Computed values

According to r²SCAN+SOC, tetragonal Rh₂YZn₄(100) surface in #136 (film thickness 3.7 Å) has a density of states N(E) averaged over approximately E_F ± 0.2 eV of 0.359 states/eV per atom.
At the HSE06 level, molybdenum substituting for niobium in orthorhombic Nb₂Pd in #69 (site fraction 1/18) shows a density of states N(E) averaged over approximately E_F ± 0.4 eV of 0.546 states/eV per atom.
According to SCAN0, neutral antisite platinum on the sulfur sublattice (site 3 of 3) in monoclinic ordered PtS₀.₇₅SeTe₀.₂₅ in #8 (24 atoms per supercell) has a computed largest E_g near the Fermi energy of 1.157 eV and a computed HOMO-LUMO gap of 1.157 eV.
At the r2SCAN level, orthorhombic-I hafnium(IV) oxide(010) surface (film thickness 5.0 Å) shows an ionization potential of 7.49 eV.
At the PBEsol level, tetragonal NbNiSi₂(100) surface in #129 (film thickness 5.3 Å) shows an average nearest-neighbor distance of 2.389 Å, a z_max − z_min of the slab's atomic positions of 3.659 Å and a closest atom–atom distance of 2.237 Å.
According to r2SCAN, cubic MoPtTiV(110) surface in #216 (film thickness 6.5 Å) has an E_surf of 2.46 J/m².
According to PBEsol, lanthanum substituting for strontium in trigonal Na₂O₂Sr in #164 (site fraction 1/6) has an energy of substitution of -0.03 eV.
At the SOGGA11 level, zinc substituting for arsenic in orthorhombic As₂BiSr₅ in #69 (site fraction 1/8) shows a density of states N(E) averaged over approximately E_F ± 0.4 eV of 0.400 states/eV per atom.
According to HSE06, Cr substituting for Ti in geikielite (MgTiO3) in R-3 (1 in 8) has an energy of substitution of 4.34 eV.
According to MS1, hexagonal SnTiZr in #189 has a density of states N(E) averaged over approximately E_F ± 0.2 eV of 0.637 states/eV per atom.
At the HISS+SOC level, a slab model of the (110) surface of RhRuTiZn (thickness ≈ 9 Å, Ag substituted for the outermost Rh) shows a work function φ of 4.71 eV.
At the PBEsol level, neutral antisite titanium on the zirconium sublattice (4-fold site) in monoclinic N₂TiZr₂ in #12 (30-atom supercell, referenced to the pure elements) shows an E_form of 0.20 eV.
At the r²SCAN+SOC level, trigonal P₂TiW in #164 shows a density of states N(E) averaged over approximately E_F ± 0.4 eV of 0.428 states/eV per atom.
At the v2-sregTM level, cubic NiSbTi(110) surface in #216 (film thickness 6.2 Å) shows a density of states N(E) averaged over approximately E_F ± 0.2 eV of 0.729 states/eV per atom.
According to HSE06, Ga substituting for Si in Zr2TaSiC4 in P3m1 (1 in 4) (remark: doubtful: it includes the strain energy of another functional's geometry) has an energy of substitution of 0.00 eV.
At the SevenNet-0 (machine-learned potential) level, triclinic ordered Sc₂Si₁.₅Ge₀.₅O₇ in #1 shows a V/N of 12.0 Å³ per atom.